Computed values

When a (001) slab of orthorhombic EuI₂ (space group Pbca) (8.1 Å thin film) is calculated with r²SCAN, the electron affinity is 1.89 eV.
We ran r²SCAN on a (100) slab of tetragonal LaTi₂Rh₂ (space group I4/mmm) (6.4 Å thin film) and found that its surface energy is 1.71 J/m2.
We ran LDA on trigonal Zr₅Te₆ (space group P-3m1) (remark: doubtful: it includes the strain energy of another functional's geometry) and found that its formation energy is -0.96 eV/atom.
When monoclinic RuCo₄Rh₄ (space group Cm) is calculated with GGA-PBEsol, the volume is 12.1 Å³/atom.
We ran PBEsol+DMFT on Mo on the Hf site (Mo_Hf) in trigonal Hf₂Zr₃CrN₆ (space group P-3m1) (1 of 6 replaced) and found that its largest lasting moment of a d shell in the paramagnet is 2.480 μB and its largest instantaneous moment of a d shell is 2.791 μB.
When a neutral Te-on-Cd antisite (site 3 of 3) in Cd5ZnSe5Te (space group P3) (36-atom cell, from the pure elements) is calculated with optB88-vdW (remark: doubtful: it includes the strain energy of another functional's geometry), the formation energy is 2.96 eV.
We ran HSE06 on a (110) slab of tetragonal MnFe₂Ni (space group P4mm) (6.9 Å thin film) (remark: doubtful) and found that its work function is 4.24 eV.
When the (100) surface of CaPd2Sn (space group Pna21) (11.2 Å film) is calculated with GGA-PBEsol, the surface energy is 1.07 J/m2.
We ran HSE06 on Ta substituting for Nb (site 1 of 2) in ZrNb2MoS8 (space group P3m1) (1 in 6) (remark: doubtful) and found that its net spin moment of the cell is 5.485 μB.
When In substituting for W in a sheet of WMoSSe3 (1 in 6) is calculated with r²SCAN (remark: doubtful), the ionization energy is 5.50 eV.
When a freestanding sheet of monoclinic ZrMoSe₄ (space group Cm) (1-layer) is calculated with optPBE-vdW, the electron affinity is 5.70 eV.
When orthorhombic LiCd₂ScTe₄ (space group Fmm2) is calculated with GGA-PBEsol, the volume is 33.3 Å³/atom.
When orthorhombic CoTeMoO₆ (space group P2₁2₁2) is calculated with r²SCAN+rVV10 (remark: not the ground state; doubtful), the mean electron effective mass is 1.86 m_e.
When Ge on the In site (Ge_In) in thortveitite-type In₂Si₂O₇ (1 of 6 replaced) is calculated with r²SCAN, the substitution energy is 2.78 eV.
We ran HLE16 on a neutral vacant Al site (Va_Al) (site 4 of 4) in monoclinic ordered Sc₀.₅Al₀.₅N (space group Pm) (32 atoms/cell) and found that its net spin moment of the cell is 3.001 μB and its largest spin moment on one atom is 0.639 μB.
When O on the N site (O_N) (site 2 of 2) in trigonal Ti₈Al₄CN₃ (space group P-3m1) (with 16.7% oxygen) is calculated with GGA-PBEsol, the density of states within about 0.4 eV of the Fermi level is 0.445 states/eV per atom.